{"formula": "clean (100)-oriented TiN surface", "case": "SiH3(NSi2H6) adsorbed, A = 1.16 nm², P = 10 Pa", "xc": "transition-state theory on rev-vdW-DF2//r2SCAN+rVV10", "remark": "not checked against measurements", "log10 of the equilibrium fractional coverage by the intact molecule, ignoring reactions (250 °C)": -2.0}
{"formula": "bare W(110) surface", "case": "(cyclopentadienyl)tris(dimethylamido)hafnium adsorbed on a full inhibitor layer of HCOOH (bound by HCOOH → CHO2* + ½ H2; 7.4 per nm²), A = 1.48 nm², P = 10 Pa", "xc": "transition-state theory on optB88-vdW//r2SCAN+rVV10", "remark": "not checked against measurements; with estimated vibrations", "log10 of the equilibrium fractional coverage by the intact molecule, ignoring reactions (250 °C)": -9.6}
{"formula": "bare Mo(110)", "case": "tricarbonyl(trimethylenemethane)ruthenium adsorbed on a full inhibitor layer of (dimethylamino)trimethylsilane (bound by SiMe3(NMe2) → SiC5H14N* + ½ H2; 2.0 per nm²), less one molecule per cell,, 1.54 nm² cell, gas at 10 Pa", "xc": "transition-state theory on rev-vdW-DF2//r2SCAN+rVV10", "remark": "not checked against measurements; the adsorbed molecule has taken so much charge that it has all but reacted; with estimated vibrations", "log10 of the equilibrium fractional coverage by the intact molecule, ignoring reactions (250 °C)": 0.0}
{"formula": "amorphous SiO2 surface with an OH density of 4.1 nm⁻²", "case": "bis(cyclopentadienyl)dihydridomolybdenum adsorbed on a full inhibitor layer of bis(dimethylamino)dimethylsilane (bound by SiMe2(NMe2)2 + H* → SiC4H12N* + C2H7N; 2.1 per nm²), less one molecule per cell,, A = 1.45 nm², P = 10 Pa", "xc": "transition-state theory on r2SCAN+rVV10", "remark": "not checked against measurements; one patch of a glass that a learned potential made; the reference layer relaxed to a lower form; the slab has a lower form; with estimated vibrations", "log10 of the equilibrium fractional coverage by the intact molecule, ignoring reactions (250 °C)": -6.8}
{"formula": "bare Ru(0001) surface", "case": "bis(ethylcyclopentadienyl)ruthenium adsorbed on a full inhibitor layer of diethyl disulfide (bound by Et2S2 → 2 C2H5S*; 2.5 per nm²), A = 1.57 nm², P = 10 Pa", "xc": "transition-state theory on optB88-vdW//r2SCAN+rVV10", "remark": "not checked against measurements; with estimated vibrations", "log10 of the equilibrium fractional coverage by the intact molecule, ignoring reactions (250 °C)": -8.2}
{"formula": "β-Si3N4(0001) with 6.0 OH and 6.0 NH per nm²", "case": "bis(ethylcyclopentadienyl)ruthenium adsorbed, 1.50 nm² cell, gas at 10 Pa", "xc": "transition-state theory on rev-vdW-DF2//r2SCAN+rVV10", "remark": "not checked against measurements; the slab has a lower form", "log10 of the equilibrium fractional coverage by the intact molecule, ignoring reactions (250 °C)": -7.4}
{"formula": "amorphous HfO2 surface with an OH density of 6.7 nm⁻²", "case": "tetrakis(dimethylamido)hafnium adsorbed on a full inhibitor layer of hexamethyldisilazane (bound by SiMe3(NHSiMe3) + H* → SiC3H9* + SiC3H11N; 2.5 per nm²), A = 1.19 nm², P = 10 Pa", "xc": "transition-state theory on rev-vdW-DF2//r2SCAN+rVV10", "remark": "not checked against measurements; one patch of a glass that a learned potential made; with estimated vibrations", "log10 of the equilibrium fractional coverage by the intact molecule, ignoring reactions (250 °C)": -9.5}
{"formula": "amorphous TiO2 with 4.1 OH per nm²", "case": "bis(ethylcyclopentadienyl)ruthenium adsorbed on a full inhibitor layer of butanethiol (bound by BuSH + OH* → C4H9S* + H2O; 2.7 per nm²), 1.46 nm² cell, gas at 10 Pa", "xc": "transition-state theory on r2SCAN+rVV10", "remark": "not checked against measurements; one patch of a glass that a learned potential made; with estimated vibrations", "log10 of the equilibrium fractional coverage by the intact molecule, ignoring reactions (250 °C)": -7.1}